First-principles data

Within AM05, In2 Lu6 O1 in Fm3̄m, cubic (remark: doubtful: it includes the strain energy of another functional's geometry) is found to have an enthalpy of formation of -0.9 eV/atom.